Within DFT (PBEsol), CdZn₂BiSb in P-3m1 (2/2 SL) is found to have a formation energy per atom of 0.1 eV/atom. Sc₂B in Fd-3m was studied in DFT (r2SCAN), where its volume per atom equals 21 Å3/atom.